Computed values

With r²SCAN, we obtain for monoclinic La₃Au₇Si₄ (C2/m) an imaginary part of the dielectric constant due to interband transitions at 0.5 eV of 55, an imaginary part of the dielectric constant due to interband transitions at 0.75 eV of 37, an imaginary part of the dielectric constant due to interband transitions at 1 eV of 29, an imaginary part of the dielectric constant due to interband transitions at 1.25 eV of 26, an imaginary part of the dielectric constant due to interband transitions at 1.5 eV of 27 and an imaginary part of the dielectric constant due to interband transitions at 2 eV of 22.

With r²SCAN, we obtain for orthorhombic Nb₅Ag (Cmmm) a density of states at the Fermi level of 0.89 per eV per atom.

With r2SCAN+rVV10, we obtain for orthorhombic TaPtTe₅ (Cmcm) an ωp of 3.07 eV, a root-mean-square Fermi velocity of 7.28 ×10⁵ m/s, a ρλ of 39.8 ×10⁻¹⁶ Ω m², a minimum plasma frequency of 0.92 eV, a plasma frequency along the direction where it is highest of 4.19 eV and a ρλ product along the best axis of 23.1 ×10⁻¹⁶ Ω m².

Calculations on orthorhombic CsAgInF₆ (Imma) with r²SCAN yield a largest spin magnetic moment in an atom-centered sphere of 0.49 μB, a mean spin splitting ⟨ΔEs⟩ of the filled bands (topmost 1 eV) of 0.019 eV, an average spin splitting in the lowest 1 eV of unoccupied states of 0.005 eV and an energy change from the most favourable altermagnetic order to the most favourable competing order of 0.0 meV per magnetic atom.

With r²SCAN, we obtain for YSc3Pt2 (Pmc21) a colour parameter L* of 75, a CIELAB a* (+ red, − green) of 1, a CIELAB b* of 9 and a chroma (C*ab) of 9.

Calculations on monoclinic Li₄AgCl₆ (Cc) with r²SCAN yield an EFG Vzz (Ag) of -8.76 ×10²¹ V/m² and an EFG asymmetry (Ag) of 0.09.

With HSE, we obtain for BaAgW2O8 (P-1) a calculated E_gap of 1.63 eV.

With r²SCAN, we obtain for AgP4N7 (Pmn21) a bulk modulus divided by modulus of rigidity of 1.48, a longitudinal sound velocity vL of 7.33 km/s, a vt of 4.37 km/s, a mean sound speed of 4.84 km/s, a Debye temperature (ΘD) of 639 K and a minimum lattice thermal conductivity κ_min of 1.8 W/(m K).